DFT results

Compound  Space group  Case  Method  Result
half-Heusler ZrRuSb(110)  -  film 11.1 angstroms in thickness  HISS  computed band-gap energy 0.00 eV
BaCa2As2O8  R-3, #148  -  r²SCAN  unit-cell parameter a 5.544 Å; unit-cell edge length c 19.91 Å